First-principles data

We ran r2SCAN+rVV10 on a surface Ni atom (bonded to 6 Al and 4 Ni, and to Si of the adsorbate; 0.1 Å below the adsorbate-free surface's top heavy atom) beside reacted SiCl4 (split into Cl3Si (on Al and Ni) and Cl (on Al and Ni)) on clean NiAl(110) (surface concentration Γ = 1.08 nm⁻²) (remark: other products may be lower) and found that its shortest Ni–Al bond is 2.42 Å, its maximum Ni–Al bond length is 2.50 Å, its shortest Ni–Ni bond length is 2.80 Å, its maximum Ni–Ni bond length is 2.97 Å and its surface–adsorbate Ni–Si bond length is 2.18 Å.